Simulation summary

DFT-PBEsol run on C8 Ta3 Ti7 in Pm, no. 6 finished: calculated density = 8.11 g/cm3, energy relative to competing phases = 35 meV/atom, density of states at the Fermi level = 0.245 per eV per atom
r2SCAN+U run on Ge2 Mn1 O6 in P4₂/mnm, no. 136 finished: calculated density = 5.87 g/cm3, energy relative to competing phases = 0 meV/atom
r2SCAN+rVV10 run on Be1 Hg1 Se4 Zn2 in I4̄2m, no. 121 finished: calculated density = 6.11 g/cm3, energy relative to competing phases = 16 meV/atom, cohesive energy = 3.04 eV atom⁻¹
r2SCAN+rVV10 run on Ga1 Si2 Sn2 in I4̄, no. 82 finished: calculated density = 4.62 g/cm3, energy relative to competing phases = 187 meV/atom, cohesive energy = 3.73 eV atom⁻¹, density of states at the Fermi level = 0.40 per eV per atom
r2SCAN+rVV10 run on ordered Hg₀.₅Zn₀.₅O in I4̄m2, no. 119 finished: calculated density = 7.72 g/cm3, energy relative to competing phases = 144 meV/atom, cohesive energy = 2.94 eV atom⁻¹
DFT-r2SCAN run on Cs2 Cu1 Nb1 Te4 in C2, no. 5 finished: calculated density = 4.75 g/cm3, energy relative to competing phases = -1 meV/atom, cohesive energy = 3.44 eV atom⁻¹
DFT-r2SCAN run on ScTi2B6 in P6/mmm finished: calculated density = 4.22 g/cm3, energy relative to competing phases = -2 meV/atom, cohesive energy = 6.66 eV atom⁻¹, density of states at the Fermi level = 0.18 per eV per atom
r2SCAN+U run on V2W2O11 in P-1, no spin finished: calculated density = 5.50 g/cm3
DFT-r2SCAN run on ScHf2Ir2PtBiSb2 in Imm2 finished: calculated density = 12.35 g/cm3, energy relative to competing phases = 33 meV/atom, cohesive energy = 5.91 eV atom⁻¹
r2SCAN+rVV10 run on B2 C2 Mg3 O12 Si1 in R3̄, no. 148 finished: calculated density = 3.26 g/cm3, energy relative to competing phases = 25 meV/atom, cohesive energy = 6.17 eV atom⁻¹
r2SCAN+U run on Cd1 Co1 Cs2 O4 in I4̄, no. 82 finished: calculated density = 5.28 g/cm3, energy relative to competing phases = 64 meV/atom
DFT-r2SCAN run on Gd9Ti6TaO28 in P1 finished: calculated density = 7.02 g/cm3, energy relative to competing phases = 23 meV/atom, cohesive energy = 7.03 eV atom⁻¹
DFT-r2SCAN run on Cu3Al in I4/mmm finished: calculated density = 7.50 g/cm3, energy relative to competing phases = 2 meV/atom, cohesive energy = 4.02 eV atom⁻¹, density of states at the Fermi level = 0.31 per eV per atom
DFT-r2SCAN run on F4 H7 Mg5 N1 O10 Zn1 in P2₁, no. 4 finished: calculated density = 2.71 g/cm3, energy relative to competing phases = 40 meV/atom, cohesive energy = 4.26 eV atom⁻¹
DFT-r2SCAN run on Ag1 Na1 O6 Ta2 in R3, no. 146 finished: calculated density = 8.15 g/cm3, energy relative to competing phases = 5 meV/atom, cohesive energy = 6.25 eV atom⁻¹
DFT-r2SCAN run on K7GaAs2 in C2/m finished: calculated density = 1.53 g/cm3, cohesive energy = 1.80 eV atom⁻¹, density of states at the Fermi level = 0.342 per eV per atom
DFT-r2SCAN run on Os1 Ta3 in P4/mmm, no. 123 finished: calculated density = 18.02 g/cm3, energy relative to competing phases = 55 meV/atom, cohesive energy = 8.32 eV atom⁻¹, density of states at the Fermi level = 0.34 per eV per atom
r2SCAN+rVV10 run on ordered ZnTe₀.₂₅S₀.₇₅ in I4̄2m, no. 121 finished: calculated density = 4.73 g/cm3, energy relative to competing phases = 40 meV/atom, cohesive energy = 3.13 eV atom⁻¹
r2SCAN+rVV10 run on Cs1 Li1 Si1 Te3 in C222₁, no. 20 finished: calculated density = 4.32 g/cm3, cohesive energy = 3.20 eV atom⁻¹
DFT-PBEsol run on B1 Hf1 In1 Ir6 in F4̄3m, no. 216 finished: calculated density = 18.74 g/cm3, energy relative to competing phases = 27 meV/atom, density of states at the Fermi level = 0.33 per eV per atom
DFT-HSE06 run on B4 Mg1 Mn1 in Pbam, no. 55, no spin finished: calculated density = 3.99 g/cm3
DFT-r2SCAN run on Li1 N4 Y4 in I4/mmm, no. 139 finished: calculated density = 5.10 g/cm3, energy relative to competing phases = 83 meV/atom, cohesive energy = 5.79 eV atom⁻¹, density of states at the Fermi level = 0.09 per eV per atom
DFT-r2SCAN run on ordered TaW₀.₅Mo₁.₅ in Amm2, no. 38 finished: calculated density = 14.12 g/cm3, energy relative to competing phases = 6 meV/atom, cohesive energy = 6.94 eV atom⁻¹, density of states at the Fermi level = 0.37 per eV per atom
r2SCAN+rVV10 run on In1 S4 Sc1 Tl2 in P3̄m1, no. 164 finished: calculated density = 6.22 g/cm3, energy relative to competing phases = 2 meV/atom, cohesive energy = 4.14 eV atom⁻¹